Simulation summary

| Crystal | Symmetry | Case | Method | Result |
|---|---|---|---|---|
| ZrNb₅CN₅ | P3m1, #156 | at a pressure of 8 GPa | GGA-PBEsol | N(E) within ~0.4 eV of E_F 0.400 states/eV per atom |
| ordered Sn₀.₄Ge₀.₂Si₀.₄ | R3m, #160 | biaxially strained by -1% in the (0001) plane | LAK | N(E) within ~0.2 eV of E_F 0.012 states/eV per atom |